rev-vdW-DF2//r2SCAN+rVV10 gives the reaction Zn* + 2 F* + 2 HCl(g) → ZnCl2(g) + 2 HF(g) at the added Zn atom (originally bonded to 5 F) on ZnF2(110) with one added ZnF2 unit (1.65 nm² cell) (remark: r2SCAN+rVV10 missed its lab check on which materials etch) an overall reaction energy per atom removed of 0.57 eV.

ωB97X-D3(BJ) predicts that the reactant complex of the gas-phase reaction HfCp2Cl2 + Si(OH)3(Si(OH)3) → Hf(Si(OH)3)Cp2Cl + SiCl(OH)3 (singlet; second reactant: a molecular model of an oxygen vacancy, which is an Si-Si bond; surface modeled: silica) has a Si-Cl distance (bond that the reaction forms) of 3.45 Å and a Si-Cl Mayer bond order (bond that the reaction forms) of 0.03.

rev-vdW-DF2 predicts that the decomposition of surface-bound NH₂NH to surface-bound NH₂N and hydrogen adatom on Ru(101̄5) has a N-H distance in the transition state (breaking bond) of 1.37 Å, a magnitude of the transition state's imaginary frequency (rigid slab) of 1211 cm-1, a net Bader charge on the adsorbate in the transition state of -0.39 e and a zero-point correction to the forward barrier of -0.27 eV.

RPBE predicts that the Al adatom on Al-terminated L12 Al3Lu(110) (ideal cut, lowest-energy termination) (remark: the same calculation in r2SCAN missed its lab check on pure metals' adatoms; this ideal face wouldn't be stable in equilibrium) has a migration barrier (along [001]) of 0.90 eV and a migration barrier (across [001]) of 0.76 eV.